First-principles data

formula & space group & case & theory & remark & result \\
\hline
Mo5B3 & Fmmm & C substituting for B (10-fold site), 1 in 12 & HSE06 & - & density of electronic states g(E) within roughly 0.4 eV on either side of the Fermi level 0.422 states/eV per atom \\
Pt₂Ni₂Cu₅Al & C2, no. 5 & Au at the Cu position (Au_Cu) (next to 2 Al, 6 Cu, 2 Ni and 2 Pt), 1 in 15 & r²SCAN & - & unit-cell edge length a 4.474 angstrom; unit-cell parameter b 13.10 angstrom; length of lattice vector c 4.537 angstrom; mean dopant–neighbour distance over the 12 closest atoms 2.665 angstrom; lattice volume change on a per-atom basis 1.681 % \\
Tl₂MnBrCl₅ & I4mm, no. 107 & - & PBEsol & - & ΔEf -0.98 eV/atom \\
MgZrF6 & Fm-3m & - & HISS & - & theoretical largest energy gap near the Fermi level 10.44 eV; theoretical E_LUMO − E_HOMO 10.44 eV \\
Mn₄Fe₄PdPtNi₂ & Cm, no. 8 & - & MACE-MPA-0 (machine-learned potential) & - & atomic volume 12.7 Å³ per atom \\
(010) MgCdHgTe₃ surface & Cm, no. 8 & 6.9 Å film & HSE06 & - & surface energy 0.25 J m-2 \\
(110) Sb₃Te₂Se₂ surface & C2/m, no. 12 & 12.2 Å film & PBEsol & - & density of electronic states g(E) within roughly 0.2 eV on either side of the Fermi level 0.309 states/eV per atom \\
(101) IrRh₄Al₅ surface & P4/mmm, no. 123 & 11.7 Å film & TASK & - & density of electronic states g(E) within roughly 0.2 eV on either side of the Fermi level 0.369 states/eV per atom \\
TiAuAl & - & thin film exposing the (112̄0) face, about 9 Å thick, with Ga for the outermost Al & LDA & - & theoretical band-gap energy 0.00 eV \\
RbH2OF & Pnma & (010) surface, 6.2 Å film & HISS & - & theoretical minimum direct band gap 7.738 eV \\
Ba₃Ru₂ZnO₉ & P3̄m1, no. 164 & Rh at the Ru position (Rh_Ru), 1 in 4 & r²SCAN & - & unit-cell edge length a 5.681 angstrom; length of lattice vector c 6.968 angstrom; mean dopant–neighbour distance over the 6 closest atoms 2.003 angstrom; lattice volume change on a per-atom basis 0.192 % \\
ScHf2N3 & P-3m1 & Bi substituting for Hf, 1 in 8 & optB86b-vdW & - & density of electronic states g(E) within roughly 0.4 eV on either side of the Fermi level 0.257 states/eV per atom \\
Sr2PdIn2Sn4 & I4/mmm & (101) surface, 17.0 Å film & HSE06 & doubtful: it includes the strain energy of another functional's geometry & surface energy 0.51 J m-2 \\
(010) TaW₅Mo surface & Fmm2, no. 42 & 11.2 Å film & EAM (force field) & - & surface energy 2.41 J m-2 \\
Sc₂BiSbTe₆ & Pm, no. 6 & ultrathin sheet, 1 layer & HSE06 & - & theoretical band-gap energy 1.57 eV \\
BaPtBiO₆ & P312, no. 149 & neutral H interstitial (Hᵢ), 27-atom cell, from the pure elements & HSE06 & doubtful: it includes the strain energy of another functional's geometry & defect formation enthalpy ΔHf -2.55 eV \\